{"compound": "the first transition state in the aqueous cleavage of the Si-Ge bond of SiH2(GeH3)-GeH3 (a cluster model of SiGe) by F⁻ with NH4⁺", "system": "3 further explicit waters, etchant at 1 mol/L, its parts already together, associative path; at this point: Si-F forms", "method": "ωB97M-V/SMD//B3LYP-D4", "Si(central)–Ge(leaving) Wiberg index": 0.90, "intrinsic atomic orbital (IAO) charge on the Si center [e]": 0.42, "net atomic charge of the leaving Ge from IAO population analysis [e]": 0.12, "Si-F Wiberg bond order (forming bond)": 0.12}